| Crystal | Symmetry | System | Method | Remark | Result |
|---|---|---|---|---|---|
| monoclinic Mg3VO4 | P2/c, #13 | - | PBEsol+DMFT | - | largest lasting moment of a d shell in the paramagnet 2.908 μB; largest instantaneous moment of a d shell 2.983 μB |
| rhombohedral InVO2 | R-3m, #166 | - | PBEsol+DMFT | - | largest lasting moment of a d shell in the paramagnet 1.903 μB; largest instantaneous moment of a d shell 2.137 μB |
| hexagonal CsVI3 | P6_3/mmc, #194 | - | PBEsol+DMFT | not the ground state | largest lasting moment of a d shell in the paramagnet 3.003 μB; largest instantaneous moment of a d shell 3.089 μB |
| PtNi | R-3m | -1% biaxial strain in the (11-20) plane | PBEsol+DMFT | - | largest lasting moment of a d shell in the paramagnet 0.503 μB; largest instantaneous moment of a d shell 1.053 μB; mass enhancement of the quasiparticles 2.288 |